Calculations on Mg4ZnHgAs4 [P3m1] with HSEsol yield a calculated Eg (direct) of 0.699 eV and a median photon energy hν for optical transitions of 3.730 eV.